## monoclinic C2 Nb1 Ti2 (space group C2/m)
r²SCAN, for its lowest face results
surface energy: 1.93 J/m2
WF: 3.91 eV

## Zr3O2 (space group R-3c)
r²SCAN, for its lowest face results
surface energy: 1.66 J/m2
WF: 3.40 eV

## hexagonal Bi2 O9 Si3 (space group P6_3/m)
r²SCAN+rVV10, for its lowest face results
surface energy: 0.65 J/m2
ionisation potential (IP) of the facet: 4.74 eV

## orthorhombic C3 Nb1 Zr2 (space group Pnma)
r²SCAN, for its lowest face results
surface energy: 1.56 J/m2
WF: 3.49 eV

## orthorhombic Ga2 O2 Sc5 (space group Imma)
r²SCAN, for its lowest face results
surface energy: 0.99 J/m2
WF: 3.12 eV

## orthorhombic Fe1 Ge2 Mn3 (space group Ibam)
r²SCAN, for its lowest face results
surface energy: 0.98 J/m2
WF: 4.14 eV

## β-arsenic tritelluride (space group R-3m)
r²SCAN+D4, for its lowest face results
surface energy: 0.15 J/m2
ionisation potential (IP) of the facet: 4.97 eV

## cubic Er3 Ni6 Si2 (space group Im-3m)
r²SCAN, for its lowest face results
surface energy: 1.76 J/m2
WF: 3.53 eV

## orthorhombic Al2 Te2 Y5 (space group Cmce)
r²SCAN+rVV10, for its lowest face results
surface energy: 0.60 J/m2
WF: 3.56 eV

## hexagonal P2 Te1 Th3 (space group P6_3/mmc)
r²SCAN, for its lowest face results
surface energy: 1.02 J/m2
WF: 4.45 eV

## monoclinic Sc2 Te4 Zr1 (space group C2/m)
r²SCAN, for its lowest face results
surface energy: 0.22 J/m2
WF: 3.98 eV

## orthorhombic Sb3 Sc4 Te1 (space group Cmmm)
r²SCAN+rVV10, for its lowest face results
surface energy: 0.67 J/m2
WF: 3.87 eV